At the r2SCAN level, monoclinic Sc3Cl4 (space group P21/m) shows an enthalpy of formation of -1.92 eV atom⁻¹.

According to r2SCAN, MgVN2 (space group R-3m) has an enthalpy of formation of -1.18 eV atom⁻¹.

According to PBE, orthorhombic Eu3Ga5 (space group Cmcm) has an enthalpy of formation of -0.57 eV atom⁻¹.

According to PBE, YIrSi (space group P63/mmc) has an enthalpy of formation of -0.97 eV atom⁻¹.

According to r²SCAN+rVV10, Tl3BiCl6 (space group P42/m) has an enthalpy of formation of -1.25 eV atom⁻¹.

According to r²SCAN+U, Li3Fe2O5 (space group C2/m) has an enthalpy of formation of -1.88 eV atom⁻¹.

According to r²SCAN+U, tetragonal LiNi2O2F (space group P4/nmm) has an enthalpy of formation of -1.85 eV atom⁻¹.

According to PBE, rhombohedral CsWF7 (space group R3m) has an enthalpy of formation of -2.77 eV atom⁻¹.

According to rev-vdW-DF2, orthorhombic SnTe (space group Pnma) has an enthalpy of formation of -0.28 eV atom⁻¹. Measurements on SnTe (Fm-3m) find a formation enthalpy of -61.3 kJ/mol (298 K).

At the r2SCAN level, rhombohedral Hf2TiNi9 (space group R-3m) shows an enthalpy of formation of -0.47 eV atom⁻¹.

According to r²SCANh, Rb4Ra2SnAs4 (space group Cc) has an enthalpy of formation of -0.80 eV atom⁻¹.

At the r²SCAN+rVV10 level, GeAs2Te4 (space group R-3m) shows an enthalpy of formation of 0.00 eV atom⁻¹.